{"compound": "a free-standing (100) film of 6 cation layers cut from polar orthorhombic (Pca21) ZrO2", "system": "polar axis c, 1×2 cell, bare, doped with 2 Al for Zr and 1 O vacancy per 51 Å² cell, dopants in the outermost cation layer", "method": "r2SCAN+rVV10", "remark": "not checked against measurements", "dopant-induced mean bond-vector change of cation layer 1 (layers counted from the face near the dopants) [Å]": 0.68, "dopant-induced mean bond-vector change of cation layer 2 (layers counted from the face near the dopants) [Å]": 0.18, "dopant-induced mean bond-vector change of cation layer 3 (layers counted from the face near the dopants) [Å]": 0.06, "dopant-induced mean bond-vector change of cation layer 4 (layers counted from the face near the dopants) [Å]": 0.02, "dopant-induced mean bond-vector change of cation layer 5 (layers counted from the face near the dopants) [Å]": 0.01, "dopant-induced mean bond-vector change of cation layer 6 (layers counted from the face near the dopants) [Å]": 0.01}